Computed values

We ran LDA on PbTiO3 crystallized in a perovskite lattice ((001) film at 0% biaxial strain, space group Amm2) (remark: not checked against measurements) and found that its strain energy relative to the stress-free cell is 13.4 meV per formula unit and its mean in-plane stress (positive if tensile) is -0.5 GPa.
When SrTiO3 crystallized in a perovskite lattice (C2/m phase, (110) film, biaxial strain of -1%) is calculated with LDA (remark: not checked against measurements), the strain energy relative to the stress-free cell is 10.9 meV per formula unit and the mean in-plane stress (positive if tensile) is -3.3 GPa.
When SrSnO3 crystallized in a perovskite lattice ((110) film, biaxial ε∥ = -2%, SG Pnma) is calculated with PBEsol (remark: not checked against measurements), the strain energy relative to the stress-free cell is 41.2 meV per formula unit and the mean in-plane stress (positive if tensile) is -5.5 GPa.
When rutile TiO2 with 2 Al for Ti and 1 O vacancy in 16 formula units (lowest arrangement found, (001) film at +1% biaxial strain, space group Cm) is calculated with r²SCAN+rVV10 (remark: not checked against measurements; the rutile cell can't hold a distortion that may lower it), the strain energy relative to the stress-free cell is 6.6 meV per formula unit and the mean in-plane stress (positive if tensile) is 3.2 GPa.
When the layered Ruddlesden-Popper perovskite Sr3Ti2O7 ((001) film at +2% biaxial strain, space group Cmc21) is calculated with LDA (remark: not checked against measurements; functionals give different space groups), the strain energy relative to the stress-free cell is 113.3 meV per formula unit and the mean in-plane stress (positive if tensile) is 5.3 GPa.
When rutile TiO2 with 2 Al for Ti and 1 O vacancy in 16 formula units (lowest arrangement found, (110) film strained 50% of the way to the lattice of IrO2, space group Cm) is calculated with r²SCAN+rVV10 (remark: not checked against measurements; the rutile cell can't hold a distortion that may lower it; for one orientation of the dopants), the strain energy relative to the stress-free cell is 43.2 meV per formula unit, the mean in-plane stress (positive if tensile) is 5.7 GPa, the strain imposed on the film's plane through the basal lattice constant (positive if tensile) is -1.03 % and the strain imposed on the film's plane through lattice constant c (positive if tensile) is 3.74 %.
When the layered Ruddlesden-Popper perovskite Sr5Ti4O13 ((001) film at -2% biaxial strain, space group Ccce) is calculated with PBEsol (remark: not checked against measurements), the strain energy relative to the stress-free cell is 210.7 meV per formula unit and the mean in-plane stress (positive if tensile) is -6.2 GPa.
We ran r²SCAN+rVV10 on Hf-substituted rutile TiO2 (1 Hf_Ti per 8-f.u. cell) (C2/m phase, (001) film, biaxial strain of -2%) (remark: not checked against measurements) and found that its strain energy relative to the stress-free cell is 30.4 meV per formula unit and its mean in-plane stress (positive if tensile) is -8.0 GPa.
We ran LDA on perovskite SrTiO3 with 1 Ba for Sr in 4 formula units ((001) film at -3% biaxial strain, space group Cmm2) (remark: not checked against measurements; for one orientation of the dopants) and found that its strain energy relative to the stress-free cell is 111.9 meV per formula unit and its mean in-plane stress (positive if tensile) is -10.1 GPa.
When SrHfO3 crystallized in a perovskite lattice ((111) film, biaxial ε∥ = 0%, SG Pnma) is calculated with PBEsol (remark: not checked against measurements), the strain energy relative to the stress-free cell is 0.3 meV per formula unit and the mean in-plane stress (positive if tensile) is 0.4 GPa.
We ran r²SCAN+rVV10 on Al-doped rutile TiO2 with 2 Al replacing Ti and 1 O vacancy per 8 formula units (lowest arrangement found, (101) film strained 50% of the way to the lattice of SnO2, space group P1) (remark: not checked against measurements) and found that its strain energy relative to the stress-free cell is 42.5 meV per formula unit, its mean in-plane stress (positive if tensile) is 7.8 GPa, its strain imposed on the film's plane through the basal lattice constant (positive if tensile) is 2.35 % and its strain imposed on the film's plane through lattice constant c (positive if tensile) is 4.19 %.
When CaZrO3 crystallized in a perovskite lattice (P21/c phase, (111) film, biaxial strain of 0%) is calculated with r²SCAN+rVV10 (remark: not checked against measurements), the strain energy relative to the stress-free cell is 12.1 meV per formula unit and the mean in-plane stress (positive if tensile) is 1.6 GPa.
When TiO2 (structure type: anatase) (pseudomorphic (100) layer, biaxial strain ε∥ = -1%, Imma) is calculated with PBEsol (remark: not checked against measurements), the strain energy relative to the stress-free cell is 6.5 meV per formula unit and the mean in-plane stress (positive if tensile) is -3.1 GPa.
When NaTaO3 crystallized in a perovskite lattice ((001) film at -3% biaxial strain, space group Pna21) is calculated with PBEsol (remark: not checked against measurements), the strain energy relative to the stress-free cell is 99.6 meV per formula unit and the mean in-plane stress (positive if tensile) is -9.2 GPa.
We ran PBEsol on Zr-substituted rutile TiO2 (1 Zr_Ti per 8-f.u. cell) (C2/m phase, (001) film, biaxial strain of 0%) (remark: not checked against measurements) and found that its strain energy relative to the stress-free cell is 0.0 meV per formula unit and its mean in-plane stress (positive if tensile) is 0.0 GPa.
We ran LDA on KTaO3 crystallized in a perovskite lattice ((001) film at +2% biaxial strain, space group Amm2) (remark: not checked against measurements) and found that its strain energy relative to the stress-free cell is 67.1 meV per formula unit and its mean in-plane stress (positive if tensile) is 7.2 GPa.